Calculated properties

formula; space group; system; method; remark; VBM depth below vacuum [eV]
Zn2BeSTe2; P6_3mc, no. 186; (10-10) facet, 6.9 Å film; HSE12+SOC; -; 5.69
Tl2MgSiTe4; I-42m, no. 121; (100) facet, 8.3 Å film; r2SCAN; -; 5.71
Hg3STe2; Imm2, no. 44; (010) facet, 6.7 Å film; HSE06; -; 5.52
Pb3MgS2Se2; R3m, no. 160; (11-20) facet, 6.2 Å film; PBEsol; -; 4.65
LaO2; Immm, no. 71; (010) facet, 13.2 Å film; r2SCAN; -; 4.97
Pd2Se3; -; neutral Se-on-Pd antisite in a sheet, 20-atom cell; r2SCAN; -; 4.83
Pb4CdS5; I4/m; (001) surface, 8.8 Å film; HISS; -; 5.18
Ga4AlP4Sb; Cm; (010) surface, 5.9 Å film; HSE06; -; 5.69
Ga2BN3; Imm2, no. 44; (100) facet, 5.9 Å film; r2SCAN+rVV10; -; 5.65
MoWTe3Se; -; 2D form; r2SCAN; doubtful; 4.89
Al5P4Sb; I-4, no. 82; (100) facet, 13.3 Å film; BLYP+D3; -; 4.44
cobalt pyrovanadate; C2/m, no. 12; (010) facet, 4.2 Å film; r2SCAN; -; 5.66
NbCa2N3; C2/c, no. 15; (110) facet, 10.8 Å film; vdW-DF3-opt2; -; 2.84
Al2In3N2P3; Imm2, no. 44; (100) facet, 3.8 Å film; PBEsol; -; 5.13
Bi2SO6; C2/c, no. 15; (001) facet, 3.9 Å film; PBEsol; -; 6.16
ZnAcAsO; P4/nmm, no. 129; (101) facet, 11.3 Å film; PBEsol; -; 2.65
Zn3HgS3Se; R3m, no. 160; (11-20) facet, 3.9 Å film; r2SCAN; -; 6.14
Zn2CdMgO4; I-4m2, no. 119; (100) facet, 6.6 Å film; HSE06; -; 5.23
ScYTe3; P2_1/m, no. 11; (010) facet, 4.2 Å film; HSE06; -; 6.08
RbLiCl2; P4/nmm; (100) surface, 11.8 Å film; r2SCAN+rVV10; -; 6.72
Hf2N2O; P21/m; (010) surface, 3.4 Å film; PBEsol; -; 4.95
KLi2Sb; -; (010) film, about 14 Å thick (on the ordered crystal's own axes); LDA; -; 3.21
Ga4BNP4; Cm, no. 8; (010) facet, 3.6 Å film; WC; -; 5.47
SnLa2SrO6; P2_1/c, no. 14; (001) facet, 12.0 Å film; LDA; -; 5.36